At the r2SCAN + transition-state theory with r2SCAN vibrations level, hexagonal palladium silicide (Pd₂Si) (space group No. 189) (stoichiometric crystal) (remark: this method missed its lab check on diffusion in compounds; the vibrations may not be converged with the k-points; a lower path may exist; may depend on the cell's size; the crystal distorts easily, so it may depend on the cell; may be far off, as the crystal is nearly unstable) shows a log10 of the mass-transport (not tracer) diffusion coefficient of whole formula units in cm²/s at 100 °C in the basal plane of -44.4, a log10 of the mass-transport (not tracer) diffusion coefficient of whole formula units in cm²/s at 300 °C in the basal plane of -30.2, a log10 of the mass-transport (not tracer) diffusion coefficient of whole formula units in cm²/s at 400 °C in the basal plane of -26.2 and a D0 for net transport of whole formula units (not tracer), ⟂ c of 0.0006 cm²/s.